First-principles data

r²SCAN predicts that Mg5Ba (No. 191) has a mean Bader basin volume (Ba) of 33.1 Å³ and a mean Bader basin volume (Mg) of 28.4 Å³.
As measured, YH3 (P-3c1) has a bulk modulus of 77.5 GPa. r²SCAN gives YH3 (P-3c1) a bulk modulus of 82 GPa.
r²SCAN predicts that Ni5SrSb3 (No. 63) has a nearest neighbours (Ni–Sb) of 2.46 Å, a nearest neighbours (Ni–Ni) of 2.50 Å and a nearest neighbours (Sr–Sb) of 3.36 Å.
r2SCAN+U gives MnBaTeO6 (No. 149) an electron effective mass of 13.00 m_e.
r2SCAN+rVV10 predicts that Ba2SiTe2Se2 (No. 11) has a nearest neighbours (Si–Se) of 2.27 Å, a nearest neighbours (Si–Te) of 2.51 Å and a nearest neighbours (Ba–Se) of 3.30 Å.
r2SCAN+rVV10 gives PtTl2BrCl5 (No. 107) a volume of 26.0 Å³/atom.
r²SCAN predicts that ZnIrNb2 (No. 47) has a mean Bader basin volume (Nb) of 14.3 Å³, a mean Bader basin volume (Ir) of 20.2 Å³ and a mean Bader basin volume (Zn) of 14.3 Å³.
r2SCAN + spin-orbit coupling gives Pt2La2O7 (No. 227) a valence spin splitting of 0.00 meV, a valence spin splitting coefficient α of 0.00 eV Å, a conduction spin splitting of 0.00 meV and a conduction spin splitting coefficient α of 0.00 eV Å.
r²SCAN gives Ti2V2Co (I4/mmm) a log moment slope with log volume of 2.66 and a hydrostatic bulk modulus of 158 GPa.
r²SCAN gives RhFr4O5 (No. 79) a distance to the next valence band of its spin of 0.00 eV.
r²SCAN predicts that CeNi2Ge2 (I4/mmm) has a quadrupole coupling size (Ge) of 40.1 MHz and a highest NQR line (Ge) of 6.68 MHz.
r2SCAN+rVV10 predicts that Cs6BrCl5 (No. 12) has a mean Bader charge (Cs) of 0.85 e, a mean Bader charge (Br) of -0.83 e and a mean Bader charge (Cl) of -0.85 e.
r²SCAN predicts that TlRbCO3 (No. 12) has an electrons per atom (filled shells, C 2p) of 1.4, a band centre from the valence band top (filled shells, C 2p) of -5.81 eV, an electrons per atom (filled shells, O 2p) of 4.8 and a band centre from the valence band top (filled shells, O 2p) of -3.00 eV.
r2SCAN+rVV10 predicts that La2SiP (No. 63) has an interband ε2 (0.5 eV) of 16, an interband ε2 (0.75 eV) of 13, an interband ε2 (1 eV) of 13, an interband ε2 (1.25 eV) of 17, an interband ε2 (1.5 eV) of 13 and an interband ε2 (2 eV) of 11.
r²SCAN predicts that PtRhLa (No. 187) has a states at Fermi level with spin-orbit coupling of 0.14 per eV per atom and a cohesive energy with spin-orbit coupling of 5.65 eV/atom.
r2SCAN+U gives Sr2FeSbO6 (P-1) a volume of 12.5 Å³/atom.
HSE gives MnSe3O9 (No. 9) a sizes of the largest moments within atomic spheres (Mn) of 4.26 μB.
r²SCAN predicts that ThNa2KF8 (No. 119) has a mean Bader basin volume (K) of 17.2 Å³, a mean Bader basin volume (Na) of 8.7 Å³, a mean Bader basin volume (Th) of 17.2 Å³ and a mean Bader basin volume (F) of 16.0 Å³.
r2SCAN+U gives InFeTeO6 (No. 102) an electrons per atom (filled shells, Fe 3d) of 5.6, a band centre from the valence band top (filled shells, Fe 3d) of -5.88 eV, an electrons per atom (filled shells, In 5s) of 0.5, a band centre from the valence band top (filled shells, In 5s) of -5.47 eV, an electrons per atom (filled shells, In 5p) of 0.7 and a band centre from the valence band top (filled shells, In 5p) of -3.85 eV.
r²SCAN predicts that Fe7Hf4Si6 (No. 229) has an elastic constant (C11) of 279 GPa, an elastic constant (C12) of 113 GPa and an elastic constant (C44) of 116 GPa.
r2SCAN+rVV10 gives Tl3SbBr6 (P21/c) a mean Bader basin volume (Tl) of 31.6 Å³, a mean Bader basin volume (Sb) of 20.3 Å³ and a mean Bader basin volume (Br) of 37.8 Å³.
r²SCAN predicts that GaInZn11 (No. 12) has an interband ε2 (3 eV) of 7.6 and an interband ε2 (5 eV) of 1.6.
r²SCAN predicts that Al4Ni15Sc (No. 123) has a field gradient Vzz (Sc) of 0.16 ×10²¹ V/m², a field gradient's asymmetry (Sc) of 0.00, a quadrupole coupling size (Sc) of 0.874 MHz and a highest NQR line (Sc) of 0.187 MHz.
HSE predicts that U2H2Br3Cl (No. 156) has a theoretical band gap of 2.31 eV.
r²SCAN predicts that Cu2Ca3SrO6 (No. 8) has an elastic constant (C46) of 14.4 GPa.
r²SCAN predicts that Zn3Au2Ba (No. 12) has an absorption of a small sphere in water (400 to 700 nm) of 22 μm²/μm³ and an absorption of a small sphere in water (700 to 1350 nm) of 3.6 μm²/μm³.
r²SCAN gives Zn6AuPt3 (No. 11) an electrons per atom (filled shells, Pt 5d) of 9.3, a band centre from the Fermi level (filled shells, Pt 5d) of -3.55 eV, an electrons per atom (filled shells, Au 5d) of 9.7, a band centre from the Fermi level (filled shells, Au 5d) of -5.31 eV, an electrons per atom (filled shells, Zn 3d) of 10 and a band centre from the Fermi level (filled shells, Zn 3d) of -7.73 eV.
r2SCAN+rVV10 gives PbSrRb2Cl6 (No. 14) a mean Bader basin volume (Rb) of 28.7 Å³, a mean Bader basin volume (Sr) of 18.5 Å³, a mean Bader basin volume (Pb) of 23.8 Å³ and a mean Bader basin volume (Cl) of 36.9 Å³.
r²SCAN gives CaAg2GeF8 (P2/m) a gap slope with pressure of -10.8 meV/GPa, a theoretical gap slope with log volume of 0.26 eV, a theoretical least direct gap slope with log volume of 0.43 eV and a hydrostatic bulk modulus of 23.8 GPa.
r²SCAN predicts that Hf2ScN2 (No. 71) has a field gradient Vzz (Sc) of 2.52 ×10²¹ V/m², a field gradient's asymmetry (Sc) of 0.26, a quadrupole coupling size (Sc) of 13.4 MHz, a highest NQR line (Sc) of 2.85 MHz, a field gradient Vzz (Hf) of -13.5 ×10²¹ V/m² and a field gradient's asymmetry (Hf) of 0.46.
r²SCAN gives Sr5Si2N6 (No. 12) an energy above hull of 21 meV/atom, a cohesive energy of 4.79 eV/atom and a density of 4.47 g/cm³.
r²SCAN predicts that Ag2RuLa4 (No. 12) has an electrons per atom (filled shells, La 5d) of 2.2, a band centre from the Fermi level (filled shells, La 5d) of -1.56 eV, an electrons per atom (filled shells, La 4f) of 0.2, a band centre from the Fermi level (filled shells, La 4f) of -1.59 eV, an electrons per atom (filled shells, Ru 4d) of 7.4 and a band centre from the Fermi level (filled shells, Ru 4d) of -2.08 eV.